DFT results

Calculations on Y3Mg4Ag4 (Immm) with r2SCAN yield a shear modulus of 14.0 GPa, an E-modulus of 39.1 GPa, a Poisson ratio of 0.39, a crystal density of 5.21 g/cm³, a K of 58.7 GPa and a universal anisotropy index A^U of 3.3.

Calculations on Sr2Rh3 intermetallic (Cmce) with r2SCAN yield a shear modulus of 27.9 GPa, an E-modulus of 74.8 GPa, a Poisson ratio of 0.34, a crystal density of 7.16 g/cm³, a K of 75.4 GPa and a universal anisotropy index A^U of 0.47.

With r2SCAN+rVV10, we obtain for C14H24Cl2N4O10 (P-1) a shear modulus of 5.9 GPa, an E-modulus of 16.2 GPa, a Poisson ratio of 0.36, a crystal density of 1.63 g/cm³, a K of 17.5 GPa and a universal anisotropy index A^U of 7.0.

With r2SCAN, we obtain for Hf2Zr3Ni2 intermetallic (C2/m) a shear modulus of 40.9 GPa, an E-modulus of 110 GPa, a Poisson ratio of 0.34, a crystal density of 9.20 g/cm³, a K of 117 GPa and a universal anisotropy index A^U of 0.43.

Calculations on the vanadium germanide V5Ge (Cmmm) with r2SCAN yield a shear modulus of 72.5 GPa, an E-modulus of 190 GPa, a Poisson ratio of 0.31, a crystal density of 6.77 g/cm³, a K of 168 GPa and a universal anisotropy index A^U of 0.17.

With r2SCAN, we obtain for BaMgAuZn2 intermetallic (Imm2) a shear modulus of 13.9 GPa, an E-modulus of 38.1 GPa, a Poisson ratio of 0.37, a crystal density of 6.87 g/cm³, a K of 47.7 GPa and a universal anisotropy index A^U of 1.1.

With r2SCAN, we obtain for Gd2Mg3Ni2 (Cmmm) a shear modulus of 20.5 GPa, an E-modulus of 54.5 GPa, a Poisson ratio of 0.33, a crystal density of 5.50 g/cm³, a K of 53.0 GPa and a universal anisotropy index A^U of 4.6.

With r2SCAN+rVV10, we obtain for C8H8AgF3N4O3S (P-1) a shear modulus of 7.4 GPa, an E-modulus of 19.4 GPa, a Poisson ratio of 0.31, a crystal density of 2.36 g/cm³, a K of 15.6 GPa and a universal anisotropy index A^U of 2.8.

With r2SCAN, we obtain for the magnesium cadmium oxide MgCd2O3 (P-3m1) a shear modulus of 66.5 GPa, an E-modulus of 174 GPa, a Poisson ratio of 0.31, a crystal density of 6.97 g/cm³, a K of 151 GPa and a universal anisotropy index A^U of 0.04.

Calculations on RbSnSe2S (P-1) with r2SCAN+rVV10 yield a shear modulus of 10.2 GPa, an E-modulus of 26.3 GPa, a Poisson ratio of 0.29, a crystal density of 4.35 g/cm³, a K of 14.5 GPa and a universal anisotropy index A^U of 5.5.

With r2SCAN+rVV10, we obtain for the calcium magnesium antimonide CaMg5Sb4 (P-3m1) a shear modulus of 23.5 GPa, an E-modulus of 60.3 GPa, a Poisson ratio of 0.28, a crystal density of 3.99 g/cm³, a K of 45.8 GPa and a universal anisotropy index A^U of 0.31.

With r2SCAN, we obtain for SrRhPdP2 (I-4m2) a shear modulus of 35.9 GPa, an E-modulus of 97.7 GPa, a Poisson ratio of 0.36, a crystal density of 7.00 g/cm³, a K of 118 GPa and a universal anisotropy index A^U of 5.8.